According to r2SCAN, Ga9W (No. 8) has a volume of 19.4 A^3/atom.
At the r2SCAN level, TiIn2CaO6 (No. 146) (spin polarization neglected) shows a volume of 12.1 A^3/atom.
At the r2SCAN+rVV10 level, AlScPdTe5 (No. 164) shows a volume of 28.4 A^3/atom.
At the HSEsol level, AlLiSiSe4 (No. 82) shows a volume of 24.1 A^3/atom.
According to r2SCAN, Hf2ScB2 (No. 127) has a volume of 14.5 A^3/atom.
At the r2SCAN level, Sn6IrRu (No. 2) shows a volume of 22.6 A^3/atom.
According to r2SCAN, Sn9Ni5Fe4 (No. 65) has a volume of 17.6 A^3/atom.
At the r2SCAN+U level, V2MgCuO6 (No. 20) shows a volume of 12.8 A^3/atom.
According to r2SCAN, Rh2ZnO5 (No. 31) has a volume of 10.7 A^3/atom.
According to r2SCAN, Sr3C4Te (No. 71) has a volume of 23.6 A^3/atom.
At the r2SCAN level, Mn2Ni3Si3 (P21/m) shows a volume of 12.1 A^3/atom.
At the r2SCAN+rVV10 level, Bi2IrO5 (Pbam) shows a volume of 13.4 A^3/atom.
At the r2SCAN level, BaLa5Ga3 (Pnma) shows a volume of 30.6 A^3/atom.
According to r2SCAN, Ta3O4N (No. 11) has a volume of 11.2 A^3/atom.
According to r2SCAN+U+rVV10, Mg4Co8Si16O40CNF9 (No. 1) has a volume of 11.7 A^3/atom.
According to r2SCAN, Ir2Ta (No. 141) has a volume of 15.2 A^3/atom.
According to r2SCAN+U, Co13Cu5O24 (No. 119) has a volume of 9.3 A^3/atom.
At the r2SCAN level, Fe4C (No. 65) shows a volume of 10.6 A^3/atom.
At the r2SCAN+rVV10 level, SnHfOs2 (No. 225) shows a volume of 16.6 A^3/atom.
According to r2SCAN, Mn4MoHf (No. 216) has a volume of 14.9 A^3/atom.
According to r2SCAN+rVV10, MgSb5 (No. 12) has a volume of 29.2 A^3/atom.
According to r2SCAN+rVV10, CuGe2Sb2 (No. 156) has a volume of 23.0 A^3/atom.
According to r2SCAN, RuSi2O6 (No. 4) has a volume of 11.6 A^3/atom.
At the r2SCAN level, BeZnS2 (No. 160) shows a volume of 17.0 A^3/atom.